Calculated properties

crystal; system; method; remark; 0 K thermochemical limit for the reaction [eV]
the gas-phase ion-pair formation e⁻ + SiMe2(NiPr2) → SiMe(NiPr2)⁺ + CH3⁻ + e⁻; -; B2GP-PLYP-D3(BJ)//ωB97X-D3(BJ); not checked against measurements; 9.16
dissociative electron capture by gaseous WF3Cl to give WF2Cl⁻ and atomic fluorine; -; B2GP-PLYP-D3(BJ)//ωB97X-D3(BJ); "not checked against measurements; a ground state's spin is unsure"; 3.83
the gas-phase dissociative electron attachment e⁻ + BiF4 → BiF3⁻ + F; -; B2GP-PLYP-D3(BJ)//ωB97X-D3(BJ); not checked against measurements; -0.65
the gas-phase dissociative ionization e⁻ + H2O2 → HO2 + H⁺ + 2 e⁻; parent molecule: hydrogen peroxide; PBE0-D3(BJ)//ωB97X-D3(BJ); -; 17.05
gas-phase dissociative ionization e⁻ + SnMe3(OSiH3) → SnMe3 + SiH3O⁺ (rearranged) + 2 e⁻; -; ωB97M-V//ωB97X-D3(BJ); not checked against measurements; 10.50
gas-phase dissociative ionization e⁻ + TaMeCl3 → TaMeCl2 + Cl⁺ + 2 e⁻; -; B2GP-PLYP-D3(BJ)//ωB97X-D3(BJ); "not checked against measurements; a ground state's spin is unsure"; 17.58
AlCl(OH)⁺ + OH⁻ channel in the electron-impact ion-pair dissociation of gas-phase AlCl(OH)2; -; CCSD(T)//ωB97X-D3(BJ); not checked against measurements; 11.29
gas-phase dissociative ionization e⁻ + AlH2(hmds) → AlH2⁺ + hmds + 2 e⁻; hmds: bis(trimethylsilyl)amido; ωB97M-V//ωB97X-D3(BJ); not checked against measurements; 11.82